r2SCAN run on NZr (P6_3/mmc) finished: N quadrupolar coupling constant CQ (absolute value) = 0.703 MHz, highest pure quadrupole resonance frequency of nitrogen = 0.527 MHz
r2SCAN run on ZrRu3Ga2 (P-3m1) finished: Ga quadrupolar coupling constant CQ (absolute value) = 0.380 MHz, highest pure quadrupole resonance frequency of gallium = 0.190 MHz
r2SCAN+rVV10 run on AsLaSY (R3m) finished: S quadrupolar coupling constant CQ (absolute value) = 1.94 MHz, highest pure quadrupole resonance frequency of sulfur = 0.972 MHz
r2SCAN+rVV10 run on RbBaTaO4 (P21/m) finished: Ba quadrupolar coupling constant CQ (absolute value) = 50.8 MHz, highest pure quadrupole resonance frequency of barium = 26.7 MHz, Ta-site Vzz = -16.8 ×10²¹ V/m², Ta-site field-gradient asymmetry parameter = 0.44, Ta quadrupolar coupling constant CQ (absolute value) = 1290 MHz, highest pure quadrupole resonance frequency of tantalum = 271 MHz
r2SCAN run on Li2Sc2Se6U (C2/m) finished: Sc quadrupolar coupling constant CQ (absolute value) = 3.48 MHz, highest pure quadrupole resonance frequency of scandium = 0.746 MHz
r2SCAN run on barytocalcite Ba0.5Ca0.5CO3 finished: Ca quadrupolar coupling constant CQ (absolute value) = 0.982 MHz, highest pure quadrupole resonance frequency of calcium = 0.208 MHz
r2SCAN run on Co2CrNi5 (Pbam) finished: Co quadrupolar coupling constant CQ (absolute value) = 47.5 MHz, highest pure quadrupole resonance frequency of cobalt = 10.1 MHz
r2SCAN run on CaGe2N4Zn (I-4) finished: Zn quadrupolar coupling constant CQ (absolute value) = 23.3 MHz, highest pure quadrupole resonance frequency of zinc = 6.98 MHz, N-site Vzz = -6.11 ×10²¹ V/m², N-site field-gradient asymmetry parameter = 0.48, N quadrupolar coupling constant CQ (absolute value) = 3.02 MHz, highest pure quadrupole resonance frequency of nitrogen = 2.62 MHz